{"formula": "amorphous In-Ga-O with In:Ga = 1:2", "case": "In atom (bonded to 5 O; 3.16 Å from the defect) at an O vacancy holding one H (charge +1; as H on metal; the missing O was bonded to 1 In and 2 Ga; nearest metals Ga at 1.9 Å, Ga at 2.0 Å, In at 2.3 Å, In at 3.3 Å and Ga at 3.5 Å)", "xc": "r2SCAN", "remark": "such values missed their lab check, which had only other elements; a learned potential made the glass", "quadrupole coupling constant C_Q of ¹¹⁵In [MHz]": -200, "electric-field-gradient (EFG) asymmetry η": 0.52}
{"formula": "amorphous In-Zn oxide (In:Zn = 1:1)", "case": "In atom (bonded to 5 O; 2.09 Å from the defect) at an O vacancy (charge +2; the missing O was bonded to 2 In and 1 Zn; nearest metals In at 2.1 Å, Zn at 2.2 Å, In at 2.3 Å, Zn at 2.9 Å and In at 2.9 Å)", "xc": "r2SCAN", "remark": "such values missed their lab check, which had only other elements; a learned potential made the glass; the sign means little, as η is near 1", "quadrupole coupling constant C_Q of ¹¹⁵In [MHz]": 258, "electric-field-gradient (EFG) asymmetry η": 0.90}
{"formula": "amorphous phase of In-Ga-Zn-O with 5:1:3 cation stoichiometry", "case": "In atom (bonded to 5 O at 2.05 to 2.17 Å), defect-free, quenched sample 3", "xc": "HSE06 on r2SCAN geometries", "remark": "such values missed their lab check, which had only other elements; a learned potential made the glass", "quadrupole coupling constant C_Q of ¹¹⁵In [MHz]": -186}
{"formula": "amorphous In-Ga-Zn oxide (In:Ga:Zn = 3:1:2)", "case": "In atom (bonded to 6 O; 3.08 Å from the defect) at interstitial H (charge -1; as H on metal; nearest metals In at 1.8 Å, Ga at 2.2 Å, Zn at 2.3 Å, In at 3.1 Å and In at 3.3 Å)", "xc": "r2SCAN", "remark": "such values missed their lab check, which had only other elements; a learned potential made the glass; usually not the lowest form at this charge; the sign means little, as η is near 1", "quadrupole coupling constant C_Q of ¹¹⁵In [MHz]": 302, "electric-field-gradient (EFG) asymmetry η": 0.90}
{"formula": "In2O3 (amorphous)", "case": "In atom (bonded to 5 O and 1 H; to 6 O without the defect; 1.86 Å from the defect) at interstitial H (charge -1; as H on metal; nearest metals In at 1.8 Å, In at 1.9 Å, In at 3.2 Å, In at 3.3 Å and In at 3.4 Å)", "xc": "HSE06 on r2SCAN geometries", "remark": "such values missed their lab check, which had only other elements; a learned potential made the glass; usually not the lowest form at this charge; includes a lasting rearrangement of the glass", "quadrupole coupling constant C_Q of ¹¹⁵In [MHz]": 234}
{"formula": "amorphous phase of In-Ga-Zn-O with 10:1:1 cation stoichiometry", "case": "In atom (bonded to 5 O and 1 H; to 5 O without the defect; 1.95 Å from the defect) at an O vacancy holding two H (charge 0; as two H on metals; the missing O was bonded to 3 In and 1 Zn; nearest metals In at 2.1 Å, In at 2.2 Å, Zn at 2.3 Å, In at 3.1 Å and In at 3.2 Å)", "xc": "r2SCAN", "remark": "such values missed their lab check, which had only other elements; a learned potential made the glass", "quadrupole coupling constant C_Q of ¹¹⁵In [MHz]": -185, "electric-field-gradient (EFG) asymmetry η": 0.78}
{"formula": "amorphous InGaZnO4 with a low mass density of 4.75 g cm⁻³", "case": "In atom (bonded to 5 O and 1 H; to 6 O without the defect; 2.13 Å from the defect) at an O vacancy holding two H (charge 0; as two H on metals; the missing O was bonded to 2 In, 1 Ga and 1 Zn; nearest metals In at 2.0 Å, Ga at 2.3 Å, In at 2.5 Å, Zn at 2.5 Å and Zn at 3.4 Å)", "xc": "LAK on r2SCAN geometries", "remark": "such values missed their lab check, which had only other elements; a learned potential made the glass", "quadrupole coupling constant C_Q of ¹¹⁵In [MHz]": 213}
{"formula": "amorphous phase of In-Ga-Zn-O with 2:2:1 cation stoichiometry", "case": "In atom (bonded to 6 O at 2.00 to 2.44 Å), defect-free, quenched sample 1", "xc": "r2SCAN with semicore states", "remark": "such values missed their lab check, which had only other elements; a learned potential made the glass", "quadrupole coupling constant C_Q of ¹¹⁵In [MHz]": 234}
{"formula": "amorphous phase of In-Ga-Zn-O with 3:2:1 cation stoichiometry", "case": "In atom (bonded to 5 O; to 6 O without the defect; 3.15 Å from the defect) at interstitial H (charge +1; as a hydroxyl; nearest metals Ga at 2.4 Å, Zn at 2.5 Å, Ga at 3.1 Å, In at 3.2 Å and Zn at 3.7 Å)", "xc": "r2SCAN", "remark": "such values missed their lab check, which had only other elements; a learned potential made the glass", "quadrupole coupling constant C_Q of ¹¹⁵In [MHz]": 238, "electric-field-gradient (EFG) asymmetry η": 0.77}
{"formula": "amorphous phase of In-Ga-Zn-O with 5:1:6 cation stoichiometry", "case": "In atom (bonded to 6 O at 2.10 to 2.55 Å), defect-free, quenched sample 3", "xc": "r2SCAN with semicore states", "remark": "such values missed their lab check, which had only other elements; a learned potential made the glass", "quadrupole coupling constant C_Q of ¹¹⁵In [MHz]": 280}
{"formula": "amorphous In-Ga-Zn oxide (In:Ga:Zn = 1:2:1)", "case": "In atom (bonded to 6 O; 3.87 Å from the defect) at an O vacancy (charge +2; the missing O was bonded to 1 In and 2 Ga; nearest metals Ga at 2.1 Å, In at 2.4 Å, Ga at 2.5 Å, Ga at 3.2 Å and Ga at 3.4 Å)", "xc": "HSE06 on r2SCAN geometries", "remark": "such values missed their lab check, which had only other elements; a learned potential made the glass", "quadrupole coupling constant C_Q of ¹¹⁵In [MHz]": -334}
{"formula": "amorphous In-Ga oxide (In:Ga = 3:1)", "case": "In atom (bonded to 5 O; to 6 O without the defect; 3.92 Å from the defect) at interstitial H (charge -1; as a hydroxyl; nearest metals In at 2.6 Å, In at 2.6 Å, In at 2.7 Å, Ga at 2.8 Å and Ga at 2.9 Å)", "xc": "LAK on r2SCAN geometries", "remark": "such values missed their lab check, which had only other elements; a learned potential made the glass; it may ionize in a larger cell; metals trap two of the electrons, and in HSE06 such forms are almost never as stable as charge +1; the sign means little, as η is near 1", "quadrupole coupling constant C_Q of ¹¹⁵In [MHz]": -254}
{"formula": "amorphous phase of In-Ga-Zn-O with 4:2:3 cation stoichiometry", "case": "In atom (bonded to 5 O; 2.85 Å from the defect) at interstitial H (charge +1; as a hydroxyl; nearest metals Zn at 2.5 Å, In at 2.6 Å, In at 2.9 Å, In at 3.1 Å and Ga at 3.2 Å)", "xc": "LAK on r2SCAN geometries", "remark": "such values missed their lab check, which had only other elements; a learned potential made the glass", "quadrupole coupling constant C_Q of ¹¹⁵In [MHz]": -96}
{"formula": "amorphous In-Ga-Zn oxide (In:Ga:Zn = 2:1:2)", "case": "In atom (bonded to 6 O at 2.09 to 2.28 Å), defect-free, quenched sample 3", "xc": "HSE06 on r2SCAN geometries", "remark": "such values missed their lab check, which had only other elements; a learned potential made the glass", "quadrupole coupling constant C_Q of ¹¹⁵In [MHz]": -106}
{"formula": "amorphous phase of In-Ga-Zn-O with 3:1:1 cation stoichiometry", "case": "In atom (bonded to 5 O at 2.02 to 2.30 Å), defect-free, quenched sample 3", "xc": "r2SCAN with semicore states", "remark": "such values missed their lab check, which had only other elements; a learned potential made the glass; the sign means little, as η is near 1", "quadrupole coupling constant C_Q of ¹¹⁵In [MHz]": 382}
{"formula": "amorphous In-Ga-O with In:Ga = 2:1", "case": "In atom (bonded to 5 O and 1 H; to 6 O without the defect; 1.94 Å from the defect) at an O vacancy holding one H (charge +1; as H on metal; the missing O was bonded to 3 In and 1 Ga; nearest metals In at 2.1 Å, Ga at 2.1 Å, In at 2.4 Å, In at 2.6 Å and In at 3.3 Å)", "xc": "LAK on r2SCAN geometries", "remark": "such values missed their lab check, which had only other elements; a learned potential made the glass", "quadrupole coupling constant C_Q of ¹¹⁵In [MHz]": -229}